tetragonal Ag3AsSe4 (I-42m, #121) / r2SCAN+rVV10 / reflectance dip wavelength 700 nm / dip reflectivity R_dip 21 %